Simulation summary

(010)-oriented Ge2BiSbTe5 surface (Cm, #8), 9.1 Å film by WC → ionization potential 4.5 eV
CdCN2 (cadmium cyanamide) (C2/m, #12) by mBJ → computed band gap 3.9 eV